Calculated properties

* aqueous conversion of [Al(C10H12N2O8)]⁻ (distorted octahedral, singlet, ligand bound by 2 amine N and 4 carboxyl O) to [Al(C10H12N2O8)(H2O)]⁻ (octahedral, singlet, ligand bound by 2 amine N and 3 carboxyl O), balanced by liquid water; ligand, in any protonation state: ethylenediaminetetraacetate: PBE0-D3(BJ)/SMD//B3LYP-D4 with no outer waters (remark: not checked against measurements) standard Gibbs energy change at 25 °C 19.4 kJ/mol
* B2 RhAl in Pm-3m, r2SCAN structure: HSE06 product ρλ of resistivity and mean free path (constant mean free path) 18.5 ×10⁻¹⁶ Ω m²
* gas-phase reaction ZrCl3I → ZrCl2I + Cl: ωB97M(2)//PBE0-D3(BJ) (remark: not checked against measurements) bond dissociation enthalpy at 298 K 472.4 kJ/mol
* the gas-phase abstraction TaF5 + H → TaF4 + HF: ωB97M-V//ωB97X-D3(BJ) Eckart tunneling factor at the highest transition state (100 °C) 1.6, Eckart tunneling factor at the highest transition state (200 °C) 1.3, Eckart tunneling factor at the highest transition state (300 °C) 1.2, Eckart tunneling factor at the highest transition state (400 °C) 1.1
* wurtzite AlN in P63mc, interstitial Si, in the growth that favours it most, with chemical potentials relative to the elements of 0 eV for Si: r2SCAN with HSE06 band edges (remark: a lower state may be missing; the guest may have taken a host atom's site; an unsure finite-size correction; not checked against measurements) formation energy with Fermi level at valence band top (charge +4) -2.39 eV
* MoO3 adsorbed on Mo(110): detailed balance with unit sticking on RPBE//rev-vdW-DF2 (remark: the same calculation in rev-vdW-DF2 missed its lab check on binding energies; some starts fell apart, so it may be short-lived) log10 of the desorption rate constant in s⁻¹ (200 °C) -29.3, log10 of the desorption rate constant in s⁻¹ (300 °C) -21.1, log10 of the desorption rate constant in s⁻¹ (400 °C) -15.4
* LaAl2Ge2 in P-3m1, r2SCAN structure: r2SCAN + spin-orbit coupling + Boltzmann transport with a constant mean free path (remark: the same calculation in r2SCAN missed its lab check; so anisotropic that a polycrystal's value can lie far from the mean) ordinary weak-field Hall coefficient at 295 K (negative if electron-like) (field along a) -7.58 ×10⁻¹⁰ m³/C, ordinary weak-field Hall coefficient at 295 K (negative if electron-like) (field along c) -2.03 ×10⁻¹⁰ m³/C, ordinary weak-field Hall coefficient at 295 K (negative if electron-like) (averaged over directions) -5.73 ×10⁻¹⁰ m³/C
* F-43m phase of SiGe with Pb-for-Si substitution at 6.25% of the Si positions (doping level 1.5×10²¹ cm⁻³), ordered alloy, periodic array of neutral dopants, at the undoped r2SCAN lattice, no spin-orbit coupling: TASK on r2SCAN geometries (remark: not checked against measurements) energy of the conduction valley at L relative to the band edge (undoped host) 0.541 eV, change on doping in the energy of the conduction valley at L relative to the band edge -0.015 eV
* amorphous HfO2 with 6.7×10¹⁴ OH/cm², reaction O-H* + Hf(MeCp)2Me2 → O-Hf(MeCp)2Me* + CH4 (Hf(MeCp)2Me2 = dimethylbis(methylcyclopentadienyl)hafnium) at a full inhibitor layer of bis(dimethylamino)dimethylsilane (bound by SiMe2(NMe2)2 + H* → SiC4H12N* + C2H7N; 1.7 per nm²), less one molecule per cell,, 1.19 nm² cell: r2SCAN+rVV10 (remark: one patch of a glass that a learned potential made) Bader charge of the reacting O atom at the transition state -1.32 e, Bader charge of the reacting H atom at the transition state 0.41 e, Bader charge of the reacting Hf atom at the transition state 2.19 e, Bader charge of the reacting C atom at the transition state -0.47 e
* β-Ga2O3 in C2/m, interstitial C, charge 0, at a 3-fold site of O, C1 symmetry: HSE06 at r2SCAN's lattice bond length C-O (at the defect) 1.247 Å
* dissociative electron capture by gaseous WHCl3 to give WCl3⁻ and atomic hydrogen: PBE0-D3(BJ)//ωB97X-D3(BJ) (remark: not checked against measurements) thermochemical threshold energy at 0 K 0.94 eV
* neutral loss of OH on electron ionization of gaseous GeCl(OH)2 (products: GeCl(OH)⁺ + OH + 2 e⁻): B2GP-PLYP-D3(BJ)//ωB97X-D3(BJ) (remark: not checked against measurements) thermochemical threshold energy at 0 K 12.04 eV